First-principles data

formula & symmetry & functional & energy of formation [eV/atom] \\
\hline
cubic antiperovskite Sr3SnO & - & r²SCAN+rVV10 & -1.74 \\
Sr3AuPO2 & Pmm2 & r2SCAN & -1.92 \\
NiTh4N4 & P4/nmm & r2SCAN & -1.54 \\
AlSi3 & I-42d & r2SCAN & 0.24 \\
Cr2InAs3 & Pmm2 & r²SCAN+rVV10 & -0.29 \\
Y2MgO4 & Pnma & r2SCAN & -3.52 \\
AlV2O4 & Fd-3m & r2SCAN & -2.83 \\
Sn3O5Te & P21 & r²SCAN+rVV10 & -1.61 \\
Cd3IrO6 & R-3 & HSE06 & -0.84 \\
TlIn5S8 & C2/m & r2SCAN & -0.74 \\
IrCuSi2 & P21/m & r2SCAN & -0.36 \\
CsCl-type CaPd & Pm-3m & r2SCAN & -0.66 \\
PbZr2O2 & I4/mmm & PBEsol & -2.15 \\
Hf3MoAs6 & P21/m & r²SCAN+rVV10 & -0.74 \\
Ta4H3 & I-43d & r2SCAN & -0.20 \\
YSc3Te6 & Fdd2 & r²SCAN+rVV10 & -1.49 \\
Ti3SiO8 & P21/c & r²SCAN+U & -3.18 \\
NaCaP & P-62m & r2SCAN & -0.97 \\
Zn2PN3 & Cmc21 & r2SCAN & -0.55 \\
LaWO5 & P21/c & r²SCAN+rVV10 & -2.75 \\
Ca2TiF6 & I4/mmm & r²SCAN+U & -3.95 \\
BaTa2Se4 & Pmm2 & r²SCAN+rVV10 & -1.31 \\
TiSn3Sb5 & Pma2 & r²SCAN+rVV10 & -0.10 \\
HfVFeC & I4mm & r2SCAN & -0.48 \\
NiPdF4 & P4/mmm & r²SCAN+U & -1.65 \\
CHF3 & R3m & optB86b-vdW & -1.47 \\
YAl3O6 & Pmc21 & r2SCAN & -3.30 \\
TiMo3C4 & R-3m & r2SCAN & -0.35 \\
TbTiVN4 & Cmc21 & r2SCAN & -1.44 \\
ScHf2Ni9 & R-3m & PBEsol & -0.51 \\
La3Nb2Ge2 & P2/m & r2SCAN & -0.54 \\
YTi3Mo2Fe12 & P-62m & r2SCAN & -0.01 \\